Crystal & Case & Theory & Remark & Result \\
\hline
amorphous 1:3:2 indium-gallium-zinc oxide & O atom (bonded to 2 Ga and 1 Zn; 3.22 Å from the defect) at an O vacancy (charge +2; the missing O was bonded to 3 Ga; nearest metals Ga at 1.7 Å, Ga at 1.9 Å, Zn at 3.1 Å, Zn at 3.3 Å and Ga at 3.4 Å) & r2SCAN meta-GGA & such values missed their lab check; a learned potential made the glass; includes a lasting rearrangement of the glass & nuclear quadrupole coupling constant C_Q of ¹⁷O 3.89 MHz; quadrupolar asymmetry parameter η$_Q$ 0.53 \\
amorphous In-Ga-Zn oxide (In:Ga:Zn = 4:2:3) & O atom (bonded to 1 In and 2 Ga; 3.27 Å from the defect) at interstitial H (charge +1; as a hydroxyl; nearest metals Zn at 2.5 Å, Zn at 2.7 Å, Zn at 2.8 Å, In at 2.9 Å and Ga at 3.6 Å) & r2SCAN meta-GGA & such values missed their lab check; a learned potential made the glass; the sign means little, as η is near 1 & nuclear quadrupole coupling constant C_Q of ¹⁷O -5.07 MHz; quadrupolar asymmetry parameter η$_Q$ 0.98 \\
amorphous InGaZnO$_4$ quenched at 270 K/ps & O atom (bonded to 2 In, 1 Ga and 1 Zn at 2.00 to 2.45 Å), defect-free, melt-quenched sample 8 & r2SCAN with semicore states & such values missed their lab check; a learned potential made the glass & nuclear quadrupole coupling constant C_Q of ¹⁷O 2.70 MHz \\
amorphous 1:1:2 indium-gallium-zinc oxide & O atom (bonded to 1 Ga and 2 Zn; 2.99 Å from the defect) at an O vacancy holding one H (charge +1; as H on metal; the missing O was bonded to 1 Ga and 2 Zn; nearest metals Ga at 1.8 Å, Zn at 2.0 Å, Zn at 2.5 Å, Zn at 3.5 Å and Zn at 3.7 Å) & LAK on r2SCAN geometries & such values missed their lab check; a learned potential made the glass & nuclear quadrupole coupling constant C_Q of ¹⁷O 4.57 MHz \\
amorphous In-Ga-Zn oxide (In:Ga:Zn = 2:1:1) & O atom (neighbours In at 2.06 Å (which has 5 O), In at 2.10 Å (5 O), In at 2.13 Å (6 O); 2.87 Å from the defect) at an O vacancy holding one H (charge -1; as H on metal; the missing O was bonded to 3 In and 1 Ga; nearest metals In at 1.8 Å, In at 2.4 Å, Ga at 2.6 Å, In at 3.5 Å and In at 3.6 Å) & r2SCAN meta-GGA & such values missed their lab check; a learned potential made the glass; it may ionize in a larger cell; metals trap two of the electrons, and in HSE06 such forms are almost never as stable as charge +1; includes a lasting rearrangement of the glass & nuclear quadrupole coupling constant C_Q of ¹⁷O 4.73 MHz; quadrupolar asymmetry parameter η$_Q$ 0.52 \\
amorphous In-Ga oxide (In:Ga = 3:1) & O atom (bonded to 4 In; 3.02 Å from the defect) at an O vacancy holding two H (charge +2; as one H on metal and a hydroxyl; the missing O was bonded to 2 In and 2 Ga; nearest metals Ga at 2.0 Å, In at 2.2 Å, Ga at 2.2 Å, In at 2.7 Å and Ga at 3.4 Å) & r2SCAN meta-GGA & such values missed their lab check; a learned potential made the glass; the sign means little, as η is near 1 & nuclear quadrupole coupling constant C_Q of ¹⁷O -1.79 MHz; quadrupolar asymmetry parameter η$_Q$ 0.97 \\
amorphous 1:1:4 indium-gallium-zinc oxide & O atom (bonded to 2 Ga and 1 Zn; 3.16 Å from the defect) at interstitial H (charge -1; as H on metal; nearest metals Ga at 1.6 Å, Zn at 2.6 Å, Zn at 2.9 Å, Zn at 3.0 Å and Zn at 3.0 Å) & r2SCAN meta-GGA & such values missed their lab check; a learned potential made the glass; usually not the lowest form at this charge & nuclear quadrupole coupling constant C_Q of ¹⁷O 5.64 MHz; quadrupolar asymmetry parameter η$_Q$ 0.34 \\
amorphous 5:1:6 indium-gallium-zinc oxide & O atom (bonded to 1 In, 1 Ga and 2 Zn at 1.80 to 2.15 Å), defect-free, melt-quenched sample 2 & r2SCAN meta-GGA & such values missed their lab check; a learned potential made the glass & nuclear quadrupole coupling constant C_Q of ¹⁷O 2.58 MHz; quadrupolar asymmetry parameter η$_Q$ 0.81 \\
amorphous 2:1:3 indium-gallium-zinc oxide & O atom (bonded to 1 In, 1 Ga and 2 Zn; to 2 In and 2 Zn without the defect; 2.74 Å from the defect) at an O vacancy holding one H (charge +1; as H on metal; the missing O was bonded to 1 In and 2 Zn; nearest metals Zn at 2.0 Å, Zn at 2.2 Å, In at 2.5 Å, Zn at 3.0 Å and In at 3.1 Å) & HSE06 on r2SCAN geometries & such values missed their lab check; a learned potential made the glass & nuclear quadrupole coupling constant C_Q of ¹⁷O -2.48 MHz \\
amorphous 2:1:2 indium-gallium-zinc oxide & O atom (bonded to 2 In and 1 Zn; 3.25 Å from the defect) at an O vacancy holding one H (charge +1; as H on metal; the missing O was bonded to 3 In and 1 Zn; nearest metals Zn at 1.8 Å, In at 2.2 Å, In at 2.4 Å, In at 2.6 Å and In at 3.2 Å) & r2SCAN meta-GGA & such values missed their lab check; a learned potential made the glass & nuclear quadrupole coupling constant C_Q of ¹⁷O 3.56 MHz; quadrupolar asymmetry parameter η$_Q$ 0.64 \\
amorphous 2:2:1 indium-gallium-zinc oxide & O atom (bonded to 1 In, 1 Ga and 1 Zn at 1.79 to 2.05 Å), defect-free, melt-quenched sample 2 & r2SCAN meta-GGA & such values missed their lab check; a learned potential made the glass & nuclear quadrupole coupling constant C_Q of ¹⁷O 5.47 MHz; quadrupolar asymmetry parameter η$_Q$ 0.18 \\
amorphous In-Zn-O with In:Zn = 1:3 & O atom (bonded to 1 In and 3 Zn; 3.08 Å from the defect) at an O vacancy holding one H (charge +1; as H on metal; the missing O was bonded to 2 In and 2 Zn; nearest metals Zn at 1.8 Å, In at 2.2 Å, In at 2.4 Å, Zn at 2.6 Å and Zn at 3.0 Å) & LAK on r2SCAN geometries & such values missed their lab check; a learned potential made the glass & nuclear quadrupole coupling constant C_Q of ¹⁷O 2.32 MHz \\